α-WSi2, (001) slab, d_slab = 7.9 Å; GGA-PBEsol; density of states within about 0.2 eV of the Fermi level 0.634 states/eV per atom
In7PAs6 (space group R3), neutral vacancy on the indium sublattice (site 1 of 3), 28 atoms per supercell, pure elements as reference; DFT-LDA (remark: doubtful: it includes the strain energy of another functional's geometry); formation energy 4.0 eV